DFT results

| Crystal | Space group | System | Theory | Remark | Result |
|---|---|---|---|---|---|
| zirconium(IV) silicate (ZrSiO4) | I4_1/amd, #141 | P atom occupying a Si lattice site, total magnetization (μB): 1 for q = -2, 0 for q = -3, metastable minimum for q = -2 | r2SCAN | it has rearranged away from the named sites; one charge is never the lowest (negative U); such values missed their lab check | luminescence band width at 0 K for capture of a hole by the defect with charge -3 0.54 eV |
| H interstitial in amorphous In-W-O (In:W = 14:1) | - | N = 156 atoms, sample 3 | HSE06 + transition-state theory with r2SCAN prefactors | a learned potential made the glass; the activation energy is too high, to judge by measurements on In-Ga-Zn oxides | log10 of the defect diffusion coefficient in cm²/s for charge state +1 at 100 °C -19.0; log10 of the defect diffusion coefficient in cm²/s for charge state +1 at 200 °C -15.4; log10 of the defect diffusion coefficient in cm²/s for charge state +1 at 300 °C -13.1; log10 of the defect diffusion coefficient in cm²/s for charge state +1 at 400 °C -11.4 |
| otherwise clean germanium (001)-(2×1) surface | - | reaction Cl* + H* → HCl(g) (recombinative desorption) at facing atoms of two dimer rows (Ge-Cl and Ge-H), 2.56 nm² slab cell | transition-state theory on HSE06-D3(BJ)//r2SCAN+rVV10 | r2SCAN+rVV10 missed its lab check on barriers; the products lie above the transition state | log10 of k in 1/s for the activated step at a temperature of 300 °C 1.9; log10 of k in 1/s for the activated step at a temperature of 400 °C 3.6; log10 of k in 1/s for the activated step at a temperature of 500 °C 4.9 |
| adsorbed Cr monomer at a type-B step (triangular microfacet) on Pt(111) | - | - | transition-state theory on PBEsol | the same calculation in r2SCAN+rVV10 missed its lab check on barriers; the prefactor is assumed, and may be tenfold off | exchange-mediated step-descent rate per path, 25 °C 3.4e+06 s⁻¹; exchange-mediated step-descent rate per path, 100 °C 5.2e+07 s⁻¹; exchange-mediated step-descent rate per path, 250 °C 1.2e+09 s⁻¹; exchange-mediated step-descent rate per path, 400 °C 6.6e+09 s⁻¹ |